{"compound": "Ga vacancy with added 3 H near the interface of Al2O3 on GaN(0001)", "system": "0.8 Å into the GaN from interface 1, the Ga face, (0001), of GaN against Al2O3", "method": "r2SCAN", "remark": "one site in one model; not checked against measurements", "binding energy (positive if bound) relative to 3 separate atoms of interstitial H 5.1 Å into the GaN (Fermi level at mid-gap of GaN) [eV]": 9.43}